model 2 of the SiO2/Si(001) interface, Si atom (bonded to 5 O at 1.65 to 1.84 Å; 1.8 Å from the defect's centre; 2.3 Å into the amorphous SiO2 from the interface) at an O dangling bond (backed by one Si) (charge -1; 2.6 Å into the amorphous SiO2 from the interface) in a stack
functional: PBEsol ΔSCF on HSE06 geometries
remark: atoms' shifts narrowly missed their lab check; one small model of the interface; the frozen core made Si's shifts 12% too large in test molecules; includes this model's interface dipole
Si 2p core-level shift relative to the mean binding energy inside defect-free Si: 2.42 eV
Si 2p ΔBE (initial-state part, ref. mean BE inside the Si without the defect): 0.50 eV
total minus initial-state Si 2p binding energy shift, both relative to the interior average of the defect-free Si: 1.92 eV